r2SCAN meta-GGA gives polar orthorhombic (Pca21) Hf0.5Zr0.5O2 with Sn on 12.5% of the cation sites (stress-free, one quasi-random Hf14Zr14Sn4O64 cell, lowest unconstrained path found for polarization reversal in 32 formula units) (remark: not checked against measurements; the saddle is unconfirmed) a polarization switching barrier of 23.3 meV per formula unit.
HSE06 on r2SCAN+rVV10 geometries predicts that polar orthorhombic (Pca21) ZrO2 with Ce on 12.5% of the cation sites, with the dopants filling adjacent cation planes in turn, normal to the polar phase's a axis (stress-free, Zr28Ce4O64 cell, uniform polarization reversal with oxygen crossing the cation planes, through Pbcm) (remark: not checked against measurements) has a polarization switching barrier of 156.9 meV per formula unit.
HSE06 on r2SCAN+rVV10 geometries predicts that polar orthorhombic (Pca21) HfO2 with Sm on 6.25% of the cation sites and compensating vacancies on 1.56% of the O sites (stress-free, one quasi-random Hf30Sm2O63 cell, uniform polarization reversal with the polar and spacer layers swapping roles) (remark: not checked against measurements; may be too low, as this method's own top may lie elsewhere; another path to the same state is lower) has a polarization switching barrier of 50.1 meV per formula unit.
r2SCAN meta-GGA gives Mn-doped polar orthorhombic ZrO2 (Pca2₁) with Mn on 9.38% of cation sites and charge-compensating vacancies on 4.69% of O sites (zero stress, single Zr29Mn3O61 SQS, lowest-energy unconstrained switching path found, 32 f.u. reversed) (remark: not checked against measurements; a more distorted form of the stress-free polar phase is lower; its saddle is one of uniform reversal) a polarization switching barrier of 12.1 meV per formula unit.
DFT (PBEsol) gives Be-doped polar orthorhombic HfO2 (Pca2₁) with Be on 6.25% of cation sites and charge-compensating vacancies on 3.12% of O sites (stress-free, one SQS (Hf30Be2O62), homogeneous switching, polar layers become spacers and spacers become polar) (remark: not checked against measurements; another path to the same state is lower) a polarization switching barrier of 72.4 meV per formula unit.
DFT (PBEsol) gives ZrO2:Ti (Pca2₁, Ti on 9.38% of cation sites) (zero stress, single Zr29Ti3O64 SQS, lowest-energy unconstrained switching path found, 32 f.u. reversed) (remark: not checked against measurements) a polarization switching barrier of 20.6 meV per formula unit.
DFT-LDA gives Lu-substituted wurtzite AlN (16.7% cation-site substitution) (biaxially strained (+3%) (0001) film, single Al40Lu8N48 SQS, coherent polarization reversal through the layered hexagonal phase) (remark: not checked against measurements) a polarization switching barrier of 154.5 meV per formula unit, an energy of the switched state relative to the initial state, with the dopant sites unchanged of 1.3 meV per formula unit and a Psp (half the switching charge along c) of 104.5 μC cm⁻².
HSE06 on r2SCAN+rVV10 geometries predicts that ZrO2:(Al,Nb) in the polar Pca2₁ phase, on 12.5% and 12.5% of cation sites respectively (zero stress, single Zr24Al4Nb4O64 SQS, lowest-energy unconstrained switching path found, 32 f.u. reversed) (remark: not checked against measurements) has a polarization switching barrier of 4.1 meV per formula unit.
HSE06 on r2SCAN+rVV10 geometries predicts that wurtzite Al0.67Sc0.33N with La on 8.33% of the cation sites ((0001) film at -2% biaxial strain, one quasi-random Al28Sc16La4N48 cell, lowest unconstrained path found for polarization reversal in 48 formula units) (remark: not checked against measurements) has a polarization switching barrier of 55.5 meV per formula unit.
DFT-LDA gives Bi-doped polar orthorhombic ZrO2 (Pca2₁) with Bi on 6.25% of cation sites and charge-compensating vacancies on 1.56% of O sites (zero stress, single Zr30Bi2O63 SQS, homogeneous polarization switching via Pbcm, O ions crossing the cation planes) (remark: not checked against measurements) a polarization switching barrier of 126.3 meV per formula unit, an energy of the switched state relative to the initial state, with the dopant sites unchanged of 0.9 meV per formula unit and a Psp (half the switching charge along c) of 65.9 μC cm⁻².
r2SCAN+rVV10 gives polar orthorhombic (Pca21) Hf0.5Zr0.5O2 with Yb on 6.25% of the cation sites and compensating vacancies on 1.56% of the O sites (stress-free, one quasi-random Hf15Zr15Yb2O63 cell, lowest unconstrained path found for polarization reversal in 32 formula units) (remark: not checked against measurements) a polarization switching barrier of 40.5 meV per formula unit.
HSE06 on r2SCAN+rVV10 geometries gives In-substituted wurtzite AlN (16.7% cation-site substitution) (biaxially strained (+2%) (0001) film, single Al40In8N48 SQS, coherent polarization reversal through the layered hexagonal phase) (remark: not checked against measurements) a polarization switching barrier of 365.2 meV per formula unit.
r2SCAN meta-GGA predicts that Pca21-phase ZrO2 with scandium on 6.25% of its cation sites, 1.56% of its O sites vacant to compensate and a further 1.56% vacant without compensation (stress-free, one SQS (Zr30Sc2O62), homogeneous switching, polar layers become spacers and spacers become polar) (remark: not checked against measurements) has a polarization switching barrier of 34.3 meV per formula unit, an energy of the switched state relative to the initial state, with the dopant sites unchanged of 9.4 meV per formula unit and a Psp (half the switching charge along c) of 51.3 μC cm⁻².
r2SCAN meta-GGA gives Y,Ga-codoped polar orthorhombic (Pca2_1) ZrO2 with Y on 3.12% and Ga on 3.12% of the cation sites and compensating vacancies on 1.56% of the O sites (zero stress, single Zr30YGaO63 SQS, lowest-energy unconstrained switching path found, 32 f.u. reversed) (remark: not checked against measurements; its saddle is one of uniform reversal) a polarization switching barrier of 22.9 meV per formula unit.
r2SCAN meta-GGA predicts that In-substituted wurtzite GaN (33.3% cation-site substitution) ((0001) film, +1% biaxial strain, one Ga32In16N48 SQS, lowest-barrier unconstrained switching path found, 48 f.u.) (remark: not checked against measurements) has a polarization switching barrier of 97.7 meV per formula unit.
DFT (PBEsol) predicts that La/F co-substituted polar orthorhombic Hf0.5Zr0.5O2, La at 12.5% of the cation sublattice and F at 6.25% of the anion sublattice (zero stress, single Hf14Zr14La4O60F4 SQS, homogeneous polarization switching via Pbcm, O ions crossing the cation planes) (remark: not checked against measurements) has a polarization switching barrier of 147.6 meV per formula unit, an energy of the switched state relative to the initial state, with the dopant sites unchanged of 17.6 meV per formula unit and a Psp (half the switching charge along c) of 67.7 μC cm⁻².
HSE06 on r2SCAN+rVV10 geometries gives Mg-doped polar orthorhombic Hf0.5Zr0.5O2 (Pca2₁) with Mg on 3.12% of cation sites and charge-compensating vacancies on 1.56% of O sites (ε = 0% (biaxial), (111) film, Zr16Hf15MgO63 SQS supercell, uniform P reversal, oxygen moving across the cation planes via a Pbcm structure) (remark: not checked against measurements) a polarization switching barrier of 172.2 meV per formula unit.
HSE06 on r2SCAN+rVV10 geometries gives wurtzite Al0.83Sc0.17N with Y on 12.5% of the cation sites (stress-free, one quasi-random Al34Sc8Y6N48 cell, lowest unconstrained path found for polarization reversal in 48 formula units) (remark: not checked against measurements) a polarization switching barrier of 41.8 meV per formula unit.
r2SCAN meta-GGA gives zinc- and silicon-codoped wurtzite AlN, with 16.7% and 16.7% of cation sites occupied, respectively (σ = 0, Al32Zn8Si8N48 SQS (one configuration), homogeneous P reversal, wurtzite → h-BN-like → inverted wurtzite) (remark: not checked against measurements) a polarization switching barrier of 342.2 meV per formula unit, an energy of the switched state relative to the initial state, with the dopant sites unchanged of 0.1 meV per formula unit and a Psp (half the switching charge along c) of 137.7 μC cm⁻².
r2SCAN+rVV10 gives wurtzite Al0.75Sc0.25N with Mg on 2.08% of the cation sites and O on 2.08% of the anion sites (stress-free, one quasi-random Al35Sc12MgN47O cell, lowest unconstrained path found for polarization reversal in 48 formula units) (remark: not checked against measurements) a polarization switching barrier of 75.6 meV per formula unit.
DFT (PBEsol) predicts that polar Pca21 ZrO2 containing 6.25 La atoms per 100 cation sites and 1.56 compensating vacancies per 100 O sites (dopants successively filling adjacent cation sheets normal to [001]) (Zr30La2O63 cell at zero stress, most favorable ferroelectric switching path found without constraints in 32 formula units) (remark: not checked against measurements) has a polarization switching barrier of 16.4 meV per formula unit.
HSE06 on r2SCAN+rVV10 geometries gives ZrO2:Ti (Pca2₁, Ti on 6.25% of cation sites) (ε = +1% (biaxial), (001) film, Zr30Ti2O64 SQS supercell, uniform P reversal, oxygen moving across the cation planes via a Pbcm structure) (remark: not checked against measurements) a polarization switching barrier of 170.1 meV per formula unit.
HSE06 on r2SCAN+rVV10 geometries gives polar Pca21 HfO2 containing 12.5 Al atoms per 100 cation sites and 3.12 compensating vacancies per 100 O sites (dopants successively filling adjacent cation sheets normal to [001]) (Hf28Al4O62 cell at zero stress, most favorable ferroelectric switching path found without constraints in 32 formula units) (remark: not checked against measurements) a polarization switching barrier of 30.6 meV per formula unit.
DFT-LDA gives B-substituted wurtzite Ga0.75Sc0.25N (8.33% cation-site substitution) (σ = 0, Ga32Sc12B4N48 SQS (one configuration), homogeneous P reversal, wurtzite → h-BN-like → inverted wurtzite) (remark: not checked against measurements) a polarization switching barrier of 240.8 meV per formula unit and an energy of the switched state relative to the initial state, with the dopant sites unchanged of -1.1 meV per formula unit.
r2SCAN meta-GGA gives wurtzite Ga0.75Sc0.25N with La on 16.7% of the cation sites (stress-free, one quasi-random Ga28Sc12La8N48 cell, lowest unconstrained path found for polarization reversal in 48 formula units) (remark: not checked against measurements) a polarization switching barrier of 32.1 meV per formula unit.
DFT (PBEsol) gives HfO2 with tungsten on 6.25% of its cation sites and charge-compensating vacancies on 3.12% of its cation sites, in the polar orthorhombic Pca2_1 phase (stress-free, one SQS (Hf29W2O64), homogeneous switching, polar layers become spacers and spacers become polar) (remark: not checked against measurements) a polarization switching barrier of 77.1 meV per formula unit, an energy of the switched state relative to the initial state, with the dopant sites unchanged of 7.1 meV per formula unit and a Psp (half the switching charge along c) of 56.3 μC cm⁻².
r2SCAN meta-GGA gives Nd-doped polar orthorhombic ZrO2 (Pca2₁) with Nd on 6.25% of cation sites and charge-compensating vacancies on 1.56% of O sites (zero stress, single Zr30Nd2O63 SQS, lowest-energy unconstrained switching path found, 32 f.u. reversed) (remark: not checked against measurements) a polarization switching barrier of 27.8 meV per formula unit.
DFT-LDA gives ZrO2:Ge (Pca2₁, Ge on 6.25% of cation sites) (ε = +2% (biaxial), (111) film, Zr30Ge2O64 SQS supercell, uniform P reversal, oxygen moving across the cation planes via a Pbcm structure) (remark: not checked against measurements; the polar phase is strongly distorted) a polarization switching barrier of 178.3 meV per formula unit, an energy of the switched state relative to the initial state, with the dopant sites unchanged of 10.5 meV per formula unit and a Psp (half the switching charge along c) of 80.5 μC cm⁻².
DFT (PBEsol) predicts that B-substituted wurtzite AlN (6.25% cation-site substitution) (zero stress, single Al45B3N48 SQS, lowest-energy unconstrained switching path found, 48 f.u. reversed) (remark: not checked against measurements) has a polarization switching barrier of 83.7 meV per formula unit.
HSE06 on r2SCAN+rVV10 geometries predicts that polar orthorhombic (Pca21) ZrO2 with Y on 12.5% of the cation sites and Mo on 6.25% of the cation sites (stress-free, one quasi-random Zr26Y4Mo2O64 cell, uniform polarization reversal with oxygen crossing the cation planes, through Pbcm) (remark: not checked against measurements) has a polarization switching barrier of 184.4 meV per formula unit.
DFT-LDA gives wurtzite Al0.83Sc0.17N with In on 16.7% of the cation sites (stress-free, one quasi-random Al32Sc8In8N48 cell, lowest unconstrained path found for polarization reversal in 48 formula units) (remark: not checked against measurements) a polarization switching barrier of 83.6 meV per formula unit.
DFT-LDA gives Hf0.5Zr0.5O2:Ti (Pca2₁, Ti on 6.25% of cation sites) (ε = -2% (biaxial), (111) film, Hf15Zr15Ti2O64 SQS supercell, uniform P reversal, oxygen moving across the cation planes via a Pbcm structure) (remark: not checked against measurements) a polarization switching barrier of 115.1 meV per formula unit, an energy of the switched state relative to the initial state, with the dopant sites unchanged of -2.2 meV per formula unit and a Psp (half the switching charge along c) of 65.0 μC cm⁻².